Calculated properties

Task: estimate the r2SCAN result for a Zn atom (bonded to 4 O; 3.26 Å from the defect) at an O vacancy (charge 0; the missing O was bonded to 2 In, 1 Ga and 1 Zn; nearest metals Ga at 1.5 Å, Zn at 1.8 Å, In at 2.0 Å, In at 2.5 Å and Zn at 3.3 Å) in amorphous InGaZnO4 cooled from the melt at 3 K/ps (remark: such values missed their lab check; a learned potential made the glass).
Answer: ⁶⁷Zn quadrupole coupling C_Q (eQV_zz/h) 14.3 MHz and asymmetry ηQ of the quadrupole coupling tensor 0.32